| Formula | Space group | Case | Theory | Result | observed |
|---|---|---|---|---|---|
| CuAlCr₄S₈ | F4̄3m, no. 216 | +0.75% biaxial strain in the (001) plane | DFT-PBE | frequency of the lowest Γ-point optical mode (negative values denote imaginary frequencies) 117.6 cm-1 | - |
| ZrTiN2 | P4/mmm | -1.6% biaxial strain in the (001) plane | PET-OMAD-S (machine-learned potential) | frequency of the lowest Γ-point optical mode (negative values denote imaginary frequencies) 220.9 cm-1 | - |
| HgZnO₂ | P3m1, no. 156 | - | DFT-PBEsol | frequency of the lowest Γ-point optical mode (negative values denote imaginary frequencies) 25.05 cm-1 | - |
| Rb₂TaNbO₆ | P4/mmm, no. 123 | - | DFT (LDA) | frequency of the lowest Γ-point optical mode (negative values denote imaginary frequencies) -183.3 cm-1 | - |
| wurtzite GaN | - | +3.6% biaxial strain in the (0001) plane, other dimensions held | GFN1-xTB (tight binding) | frequency of the lowest Γ-point optical mode (negative values denote imaginary frequencies) 96.12 cm-1 | - |
| tetragonal PbTiO₃ | - | -0.8% uniaxial strain along [001] | DFT-PBE | frequency of the lowest Γ-point optical mode (negative values denote imaginary frequencies) 95.39 cm-1; one-third of the trace of the high-frequency dielectric tensor 6.190; n_avg (long-wavelength limit, mean over directions) 2.488; n_e − n_o -0.071 | unstrained PbTiO3 (P4mm): electronic permittivity 6.25, refractive index 2.668 (ceramic, at 633 nm) |
| NiAl₃ | I4/mmm, no. 139 | - | MACE-MPA-0 (machine-learned potential) | frequency of the lowest Γ-point optical mode (negative values denote imaginary frequencies) 132.3 cm-1 | - |
| MgSiO₃ | R3c, no. 161 | -2.4% uniaxial strain along [1-100], other dimensions held | rigid-ion Morse (force field) | frequency of the lowest Γ-point optical mode (negative values denote imaginary frequencies) 209.0 cm-1 | - |
| Al3GaN2As2 | Fmm2 | - | DFT-PBE | frequency of the lowest Γ-point optical mode (negative values denote imaginary frequencies) 107.9 cm-1 | - |
| CdZnS₂ | P4̄m2, no. 115 | on the lattice of CdZnSe2 | DFT-r2SCAN | frequency of the lowest Γ-point optical mode (negative values denote imaginary frequencies) 72.24 cm-1 | - |
| Cd₂SSe | P4/mmm, no. 123 | - | r²SCAN+D4 | frequency of the lowest Γ-point optical mode (negative values denote imaginary frequencies) 43.94 cm-1 | - |
| L12 Pd₃Au | Pm3̄m, no. 221 | +2% biaxial strain in the (110) plane, other dimensions held | DFT-PBE | frequency of the lowest Γ-point optical mode (negative values denote imaginary frequencies) 104.5 cm-1 | - |
| SnTiSSe₃ | P3m1, no. 156 | - | PET-MAD-S 1.6+D3(BJ) (machine-learned potential) | frequency of the lowest Γ-point optical mode (negative values denote imaginary frequencies) 29.14 cm-1 | - |
| CdZnTe₂ | P3m1, no. 156 | at 3 GPa | PET-OMat-S+D3(BJ) (machine-learned potential) | frequency of the lowest Γ-point optical mode (negative values denote imaginary frequencies) 19.91 cm-1 | - |
| CuBiPI | R3m | - | PET-OMat-S (machine-learned potential) | frequency of the lowest Γ-point optical mode (negative values denote imaginary frequencies) 47.60 cm-1 | - |
| HfW₃Se₈ | P1, no. 1 | - | MACE-MPA-0 (machine-learned potential) | frequency of the lowest Γ-point optical mode (negative values denote imaginary frequencies) 58.15 cm-1 | - |
| R8 Si | R-3 | -1% biaxial strain in the (0001) plane | PET-MAD-S 1.6 (machine-learned potential) | frequency of the lowest Γ-point optical mode (negative values denote imaginary frequencies) 137.5 cm-1 | - |
| InS | C2/m, no. 12 | - | PET-OMat-S+D3(BJ) (machine-learned potential) | frequency of the lowest Γ-point optical mode (negative values denote imaginary frequencies) 44.73 cm-1 | - |
| γ-TiH | P4₂/mmc, no. 131 | -2.4% biaxial strain in the (001) plane | MACE-MPA-0 (machine-learned potential) | frequency of the lowest Γ-point optical mode (negative values denote imaginary frequencies) 180.1 cm-1 | - |
| trigonal Te | - | +1.6% biaxial strain in the (0001) plane | r²SCAN+D3(BJ)-ATM | frequency of the lowest Γ-point optical mode (negative values denote imaginary frequencies) 85.12 cm-1 | - |
| Zn₂SeTe | R3m, no. 160 | +2% uniaxial strain along [0001] | CHGNet 0.3.0 (machine-learned potential) | frequency of the lowest Γ-point optical mode (negative values denote imaginary frequencies) 35.29 cm-1 | - |
| 4H-ZnS | - | +1.6% biaxial strain in the (0001) plane | PET-OMat-S+D3(BJ) (machine-learned potential) | frequency of the lowest Γ-point optical mode (negative values denote imaginary frequencies) 56.86 cm-1 | - |
| PbSiGe₂ | P3m1, no. 156 | on the lattice of SnSiGe2 | DFT-PBE | frequency of the lowest Γ-point optical mode (negative values denote imaginary frequencies) 26.67 cm-1 | - |
| CuGaO₂ | R3m, no. 160 | - | DFT-PBEsol | frequency of the lowest Γ-point optical mode (negative values denote imaginary frequencies) 67.27 cm-1 | - |